Calculated properties

## a Si dangling bond (backed by two Si and one O) near the interface of HfSiO4 on Si(001), 0.7 Å into the Si from interface 1, the upper (001) face of Si against HfSiO4, total charge 0, reaction: Si• + H2O → Si-OH + H
HISS results
remark: one path at one site in one model; the start was held apart, and is no minimum; the released atom ends up bonded, not free; the path dips below its start; not checked against measurements
energy of the initial state relative to the neutral dangling bond alone and H2O in the gas: 0.29 eV

## Ge dangling bond backed by two Si and one Ge near the interface of SiO2 on relaxed Si0.5Ge0.5(001), 0.5 Å into the Si0.5Ge0.5 from interface 2, total charge 0, reaction: Ge• + H2O → Ge-OH + H
DFT-r2SCAN results
remark: one path at one site in one model; the released atom ends up bonded, not free; not checked against measurements
energy of the initial state relative to the neutral dangling bond alone and H2O in the gas: -0.20 eV
energy of the transition state relative to the neutral dangling bond alone and H2O in the gas: 0.98 eV
energy of the final state relative to the neutral dangling bond alone and H2O in the gas: 0.12 eV